DFT results

formula; system; functional; result
gaseous ZnHCl; name: chlorohydridozinc; ωB97M-V//ωB97X-D3(BJ); "Zn(4s) character of the attached electron's orbital at the anion's equilibrium geometry 41 %; H(1s) character of the attached electron's orbital at the anion's equilibrium geometry 21 %; Cl(3p) character of the attached electron's orbital at the anion's equilibrium geometry 7 %; added-electron orbital character not attributable to occupied free-atom shells (geometry-optimized anion) 29 %; excess-electron orbital RMS radius (optimised anion) 2.2 Å"
gaseous ZnF(OH); name: fluoro(hydroxo)zinc; ωB97M-V//ωB97X-D3(BJ); "Zn(4s) character of the attached electron's orbital at the anion's equilibrium geometry 59 %; O(2p) character of the attached electron's orbital at the anion's equilibrium geometry 8 %; F(2p) character of the attached electron's orbital at the anion's equilibrium geometry 6 %; added-electron orbital character not attributable to occupied free-atom shells (geometry-optimized anion) 23 %; excess-electron orbital RMS radius (optimised anion) 2.0 Å"